Calculated properties

ε-Ti2N (100) (P4_2/mnm), outermost layer Ti, subsurface N; DFT-r2SCAN; outward displacement of the outermost Ti atoms relative to the slab centre: -0.25 Å
YGaF6 (Fm-3m), (110) surface, ending in 2 F over YGaF2; DFT-r2SCAN; outward displacement of the outermost F atoms relative to the slab centre: -0.01 Å
Ni3Sn-type MoRh3 (10-10), outermost layer 2 Rh, subsurface MoRh; DFT-r2SCAN; outward displacement of the outermost Rh atoms relative to the slab centre: -0.08 Å
YMoB4 (010) (Pbam), outermost layer B, subsurface B and Y; DFT-r2SCAN; outward displacement of the outermost B atoms relative to the slab centre: -0.18 Å
åkermanite (Ca2MgSi2O7), (100) slab, outermost layer O, subsurface Ca; DFT-r2SCAN; outward displacement of the outermost O atoms relative to the slab centre: -0.25 Å
ordered Zr0.5Ti0.5O2 (10-1) (P2/c), outermost layer O, subsurface ZrTiO2; DFT-r2SCAN; outward displacement of the outermost O atoms relative to the slab centre: 0.18 Å
Zn3BeO4 (110) (Pmn2_1), outermost layer BeO, subsurface ZnO; DFT-r2SCAN; outward displacement of the outermost Be atoms relative to the slab centre: -0.34 Å; outward displacement of the outermost O atoms relative to the slab centre: 0.01 Å
TiCoB3 (001) (Cmcm), outermost layer TiCoB3, subsurface TiCoB3; DFT-r2SCAN; outward displacement of the outermost Ti atoms relative to the slab centre: 0.02 Å; outward displacement of the outermost Co atoms relative to the slab centre: -0.29 Å
wurtzite BeO (P63mc), (10-10) surface, ending in BeO over BeO; DFT-r2SCAN; outward displacement of the outermost Be atoms relative to the slab centre: -0.26 Å; outward displacement of the outermost O atoms relative to the slab centre: -0.04 Å
AlIrO4 (100) (Cmmm), outermost layer O, subsurface AlIrO2; DFT-r2SCAN; outward displacement of the outermost O atoms relative to the slab centre: 0.07 Å
TiFeRhAl (100) (F-43m), outermost layer half a layer of FeRh, subsurface TiAl; DFT-r2SCAN; outward displacement of the outermost Fe atoms relative to the slab centre: -0.29 Å; outward displacement of the outermost Rh atoms relative to the slab centre: -0.20 Å
Co6GaAl5 (021) (Cmmm), outermost layer half a layer of Ga, subsurface Co; DFT-r2SCAN; outward displacement of the outermost Ga atoms relative to the slab centre: -0.06 Å